DFT-HSE06 run on monoclinic HfO2 in P21/c, Na on Hf's site, charge -2, spin 1/2, about C1 symmetry, nucleus: O with 2 Hf at 2.04 to 2.10 Å, 1 O at 2.15 Å and 1 Na at 2.36 Å, with the most spin (remark: this charge is never the stable one) finished: atomic p spin population ρp (PAW sphere) = 0.590 electrons
r2SCAN on r2SCAN+rVV10 geometries run on Si(100)-(2×1) with the dangling bond of every dimer atom saturated by one H, surface Si atom (bonded to 2 H and 2 Si; 0.1 Å above the adsorbate-free surface's top heavy atom) beside reacted AlHMe2 (inserted into a surface Si-Si bond), adsorption density 0.85 nm⁻² (remark: other products may be lower) finished: Bader effective charge of silicon in the ground state = 1.00 e, Bader charge on Si in the core-hole state, including the charge of the hole = 0.02 e